Calculated properties

| Formula | Symmetry | Case | Functional | Remark | e²Qq/h of ¹¹⁵In [MHz] | Spin-up minus spin-down electron count in the atom's Voronoi cell [electrons] |
|---|---|---|---|---|---|---|
| bixbyite indium oxide | - | substitutional mercury impurity at the indium site, charge 0, spin 1/2, on the In site with 6 O at a mean 2.19 Å, about C2 symmetry, nucleus: In with 6 O at 2.13 to 2.23 Å, 2.21 Å from the atom with the most spin, mean of 2 alike | r²SCAN on HSE06 geometries | - | 112 | 0.000 |
| monoclinic HfO2 | P21/c | In on Hf's site next to Ti on Hf's site, charge 0, spin 1/2, about C1 symmetry, nucleus: In with 7 O at 2.10 to 2.40 Å, part of the defect, 2.34 Å from the atom with the most spin | DD-PBE0 on HSE06 geometries | a lower, rearranged state exists | 129 | -0.003 |